V2Ta [P63/mmc] was studied in r2SCAN meta-GGA, where its Vzz(Ta) equals 4.41 ×10²¹ V/m², its η of the EFG at Ta equals 0.00, its magnitude of the Ta quadrupole coupling constant equals 338 MHz and its highest Ta NQR frequency equals 72.5 MHz.
BeHg2Te3 [Cmc21] was studied in r2SCAN+rVV10, where its Vzz(Be) equals 0.057 ×10²¹ V/m², its η of the EFG at Be equals 0.54, its magnitude of the Be quadrupole coupling constant equals 0.073 MHz and its highest Be NQR frequency equals 0.038 MHz.
ScZrS [P4/nmm] was studied in r2SCAN meta-GGA, where its Vzz(Sc) equals -2.44 ×10²¹ V/m², its η of the EFG at Sc equals 0.00, its magnitude of the Sc quadrupole coupling constant equals 13.0 MHz, its highest Sc NQR frequency equals 2.79 MHz, its Vzz(Zr) equals -4.75 ×10²¹ V/m² and its η of the EFG at Zr equals 0.00.
Within r2SCAN+rVV10, C4H10Cl2CuN2O4 [C2/c] is found to have a Vzz(N) of -6.77 ×10²¹ V/m², a η of the EFG at N of 0.43, a magnitude of the N quadrupole coupling constant of 3.35 MHz, a highest N NQR frequency of 2.87 MHz, a Vzz(Cu) of -12.4 ×10²¹ V/m² and a η of the EFG at Cu of 0.23.